DFT results

compound  space group  system  functional  conduction band minimum below the vacuum level [eV]  experiment
ZrO2  P42/nmc  (101) surface, 5.9 Å film  DFT (LDA)  3.3  ZrO2 (phase not stated): electron affinity 2.5 eV
MgZn5O6  #157  (10-10) face, 4.9 Å film  DFT (PBEsol)  4.3  -
In2ScAlN4  #8  (010) face, 8.6 Å film  HSEsol  3.4  -
matlockite-type BaFCl  -  (100) face, 6.5 Å film  DFT (r2SCAN)  0.7  -
lithium hydroxide  #129  2D sheet, 4 layers  DFT (LDA)  1.2  -
lead(II) selenide  -  slab cut parallel to the (110) plane, about 13 Å thick, with Sn for the outermost Pb  DFT (LDA)  4.5  -
SrH2  -  (001) film, about 14 Å thick, with F for the outermost H  DFT (PBEsol)  1.1  -
LaBiAl2O6  #121  (100) face, 5.4 Å film  DFT (PBE)  1.7  -
CdI2-type magnesium iodide  #164  2D sheet, 4 layers  PBE+D3(BJ)  2.7  -
Ga3AlPAs3  #8  (010) face, 9.9 Å film  HSE06@PBE  4.1  -
WMoS2Se2  #6  2D sheet, 2 layers  r2SCAN+D3(BJ)  4.1  -
Hf3Se5S  -  2D sheet  DFT (PBEsol)  5.1  -